{"compound": "reaction Ru(dmpd)* → Ru(CH3C(CH2)CC(CH2)CH3)* + H* on Ru(10-11)", "system": "dmpd: 2,4-dimethylpentadienyl", "method": "rev-vdW-DF2", "remark": "this method missed its lab check", "Ea from the adsorbed reactant [eV]": 0.80}
{"compound": "reaction Mo(PhEt)2* → Mo(PhEt)* + PhEt* on Mo(110)", "system": "PhEt: ethylbenzene", "method": "rev-vdW-DF2", "remark": "this method missed its lab check; the path may rise further; only an estimate, as no saddle converged", "Ea from the adsorbed reactant [eV]": 1.08, "transition-state energy referenced to the vapor-phase reactant [eV]": -1.12}